Computed values

At the optB88-vdW//r2SCAN+rVV10 level, the reaction O-H* + TaCl5 → O-TaCl4* + HCl on non-crystalline SiO₂ with 4.1 surface OH groups per square nanometer (1.45 nm² cell) (remark: r2SCAN+rVV10 missed its lab check on barriers; a lower path may exist; one patch of a glass that a learned potential made; the saddle may be that of another motion; the slab has a lower form) shows an activation barrier (from the adsorbed state) of 0.70 eV and a transition-state energy (relative to the separated reactants) of -0.48 eV.